With r²SCAN+rVV10, we obtain for Ag(100) + 12.0 Cl/nm² (adsorbed on the bare surface) (A = 1.33 nm² per surface cell) (remark: a rebuilt layer, which a real surface needn't reach; from a provisional projection) a ⟨ICOHP⟩ of intact Ag–Ag back bonds, before modification, surface Ag sites taking up 1 added Cl of -0.60 eV and a back-bond strength as mean ICOHP after modification, intact Ag–Ag bonds of surface Ag bonded to 1 added Cl of -0.60 eV.